Calculated properties

We ran r²SCAN on N₂O₃Zr₃ in Cmcm and found that its magnetic moment per atom is 0.00 Bohr magnetons per atom.
We ran r2SCAN+rVV10 on BeHfNiS₄ in P3m1 and found that its magnetic moment per atom is 0.00 Bohr magnetons per atom.
We ran r2SCAN+rVV10 on ordered NiTe₀.₅S₀.₅ in Pmmn and found that its magnetic moment per atom is 0.00 Bohr magnetons per atom.
When Cu₂HfMnS₄ in Pm is calculated with r2SCAN+rVV10, the magnetic moment per atom is 0.00 Bohr magnetons per atom.
We ran HSE06 on BiHfO₆Ta in Pna2₁ and found that its magnetic moment per atom is 0.00 Bohr magnetons per atom.
When O₆SnTi₂ in Pca2₁ is calculated with r2SCAN+rVV10, the magnetic moment per atom is 0.00 Bohr magnetons per atom.
We ran r²SCAN on YCo3Ag3 in I4/mmm (remark: the magnetic order is undecided) and found that its magnetic moment per atom is 0.67 Bohr magnetons per atom.
When FeO₃Rh in P6₃/mmc is calculated with HSE06, the magnetic moment per atom is 0.00 Bohr magnetons per atom.
We ran r²SCAN on La₂MnN₂ in I4/mmm and found that its magnetic moment per atom is 0.00 Bohr magnetons per atom.
We ran r²SCAN on MnO₄Sn in I4₁md and found that its magnetic moment per atom is 0.00 Bohr magnetons per atom.
We ran r2SCAN+U+rVV10 on Sn2VO6 in C2/m (remark: the magnetic order is undecided) and found that its magnetic moment per atom is 0.11 Bohr magnetons per atom.
We ran r²SCAN on Ir₂O₆Ru in P4₂/mnm and found that its magnetic moment per atom is 0.03 Bohr magnetons per atom.
When Rh₂SeSi₂ in P-1 is calculated with r2SCAN+rVV10, the magnetic moment per atom is 0.00 Bohr magnetons per atom.
When BiNa₃Ni₂O₆ in C2/m is calculated with r2SCAN+U, the magnetic moment per atom is 0.00 Bohr magnetons per atom.
We ran r2SCAN+U on NiO₄W in P312 (remark: the magnetic order is undecided) and found that its magnetic moment per atom is 0.11 Bohr magnetons per atom.
When ScMgNi5 in P4/nmm is calculated with r²SCAN (remark: the magnetic order is undecided), the magnetic moment per atom is 0.00 Bohr magnetons per atom.
When AsIrO₅ in Pnna is calculated with r2SCAN+rVV10, the magnetic moment per atom is 0.04 Bohr magnetons per atom.
When CuGa₂N₅Si₂ in Cc is calculated with r²SCAN, the magnetic moment per atom is 0.00 Bohr magnetons per atom.
We ran r²SCAN on BaY2Mg2C3 in P1 and found that its magnetic moment per atom is 0.00 Bohr magnetons per atom.
We ran r²SCAN on Y3ScSi3 in Pnma (remark: the magnetic order is undecided) and found that its magnetic moment per atom is 0.18 Bohr magnetons per atom.
We ran r²SCAN on CoMo₂Sn in Pnma and found that its magnetic moment per atom is 0.00 Bohr magnetons per atom.
We ran r²SCAN on GeNb₇ in Cmcm and found that its magnetic moment per atom is 0.00 Bohr magnetons per atom.
We ran r2SCAN+rVV10 on N₂TeZr₂ in P-3m1 and found that its magnetic moment per atom is 0.00 Bohr magnetons per atom.
We ran r²SCAN on Mn₃SbTi₂ in P-3m1 and found that its magnetic moment per atom is 0.98 Bohr magnetons per atom.
We ran r2SCAN+rVV10 on SrTiNb2N5 in P21/m and found that its magnetic moment per atom is 0.00 Bohr magnetons per atom.
We ran r²SCAN on B₁₀C₂Ti₇ in Immm and found that its magnetic moment per atom is 0.00 Bohr magnetons per atom.
We ran r2SCAN+rVV10 on Nb₂O₇Rh in P2₁/c (remark: the magnetic order is undecided) and found that its magnetic moment per atom is 0.09 Bohr magnetons per atom.
When BCFe₂Ho₂Mn₂Si₂ in C2/m is calculated with r²SCAN (remark: 4f moments left out), the magnetic moment per atom is 0.00 Bohr magnetons per atom.
When GeIn₂NiO₆ in P1 is calculated with r2SCAN+U (remark: the magnetic order is undecided), the magnetic moment per atom is 0.10 Bohr magnetons per atom.
When C₂CuMnO₆ in P-1 is calculated with r2SCAN+U, the magnetic moment per atom is 0.40 Bohr magnetons per atom.
We ran r2SCAN+rVV10 on BaLaNbO₅ in P2₁/c and found that its magnetic moment per atom is 0.00 Bohr magnetons per atom.
We ran r²SCAN on Cd₂O₇Sb₂ in P3₁21 and found that its magnetic moment per atom is 0.00 Bohr magnetons per atom.